Simulation summary

1. Fe2BP3O12 in P6_3/m: r2SCAN Fe spin magnetic moment ms 3.93 μB